Computed values

1. MgS$_2$(001) surface (No. 205), 12.1 Å slab: GGA-PBEsol IP 5.58 eV
2. InGaSTe, neutral antisite Te on the S sublattice in a sheet, periodic cell with 36 atoms: GGA-PBEsol (remark: doubtful) IP 5.88 eV
3. TlCdSbCl6 (P312), (11-20) surface, 13.7 Å film: TASK IP 6.96 eV
4. HfZrS4 (C2/m), sheet, 2 layers: HISS IP 7.47 eV
5. K$_4$CdBi$_2$(11$\bar{2}$0) surface (No. 166), 15.2 Å slab: DFT-LDA IP 3.26 eV
6. InMnVF6 (P312), (11-20) surface, 8.2 Å film: HISS IP 6.77 eV
7. Rb$_2$LiVS$_4$(010) surface (No. 70), 13.0 Å slab: DFT-LDA IP 4.96 eV
8. CuHfNS(11$\bar{2}$0) surface (No. 166), 5.4 Å slab: HSE12 IP 5.70 eV
9. Ra$_2$GeO$_4$(001) surface (No. 139), 20.0 Å slab: HSE IP 3.55 eV
10. TiWO$_5$(010) surface (No. 8), 7.6 Å slab: GGA-PBEsol IP 6.99 eV
11. ThOI$_2$ (No. 160), two-dimensional (2D) nanosheet, 1-layer: HSE06+D3(BJ) IP 6.41 eV
12. dilithium hexafluorozirconate(10$\bar{1}$0) surface (No. 162), 12.9 Å slab: HISS IP 11.39 eV
13. HfTeH$_2$(11$\bar{2}$0) surface (No. 160), 5.3 Å slab: LAK IP 5.08 eV
14. HgGaSbTe(11$\bar{2}$0) surface (No. 160), 11.1 Å slab: GGA-PBEsol IP 4.74 eV
15. SnZnSSe (No. 156), two-dimensional (2D) nanosheet, 2 ML: HSE (remark: doubtful) IP 5.29 eV
16. LaBiO$_2$Te(100) surface (No. 107), 8.1 Å slab: r2SCAN+D4 IP 4.02 eV
17. BiAlTe$_3$(010) surface (No. 11), 12.4 Å slab: HISS+SOC IP 5.72 eV
18. CdGaNO(110) surface (No. 29), 8.9 Å slab: LAK IP 5.55 eV
19. VPtSe4, phosphorus substitutional on selenium (P_Se) (site 3 of 4) in a sheet, 12.5% P: r²SCAN IP 5.13 eV
20. hexalithium uranate(10$\bar{1}$1) surface (No. 166), 5.2 Å slab: HISS+SOC IP 6.09 eV
21. ZrPd$_2$O$_6$(11$\bar{2}$0) surface (No. 162), 10.2 Å slab: HISS IP 8.44 eV
22. Y$_2$CI$_2$ (No. 164), two-dimensional (2D) nanosheet, 1-layer: HSE12s+SOC IP 5.39 eV
23. ScSiTe3 (P-31m), sheet, 2 layers: N12 IP 5.04 eV
24. KLaSSe(11$\bar{2}$0) surface (No. 160), 10.8 Å slab: GAM IP 4.26 eV
25. TeP$_2$O$_6$F$_2$ (No. 147), two-dimensional (2D) nanosheet, 2 ML: r2SCAN+D3(BJ) IP 7.56 eV
26. SnGeSeTe(010) surface (No. 9), 8.4 Å slab: r²SCAN IP 4.79 eV
27. Cu$_2$AlBS$_4$(100) surface (No. 82), 12.7 Å slab: GGA-PBEsol (remark: doubtful: the cells may differ in a second way, such as a distortion that only some of them made, so their differences needn't come from the stated change) IP 5.84 eV
28. Al$_2$SbBi(110) surface (No. 122), 17.7 Å slab: r²SCAN IP 4.76 eV
29. dicalcium nitride hydride(001) surface (No. 227), 12.5 Å slab: r²SCAN IP 3.07 eV
30. PtTe, (101) film, about 14 Å thick, with O for the outermost Te: r²SCAN IP 5.51 eV
31. magnesium germanium nitride(110) surface (No. 122), 6.6 Å slab: GGA-PBEsol IP 5.33 eV
32. InGa$_2$As$_3$(100) surface (No. 5), 12.3 Å slab: r²SCAN IP 5.07 eV